First-principles data

Within r2SCAN+rVV10, a single Ni atom adsorbed at an A-type, square-microfaceted step of Ru(0001) (remark: this method missed its lab check on barriers; the program warned about an electronic state; the slab's magnetism may be an artefact) is found to have an Ea for step descent by hopping (initial state at the upper step edge) of 0.628 eV and an EES (hopping), descent saddle relative to terrace saddle of 0.449 eV. Within r2SCAN+rVV10, a single Ir adatom at an Al-substituted B-type step of Ir(111), with every second edge atom replaced by Al (remark: this method missed its lab check on barriers; the adatom is metastable, as it's lower once it enters or rearranges the surface; the program warned about an electronic state; the added element's arrangement is assumed) is found to have an Ea for step descent by hopping (initial state at the upper step edge) of 0.813 eV and a step-down diffusion barrier via atomic exchange, relative to the upper-edge site of 0.062 eV.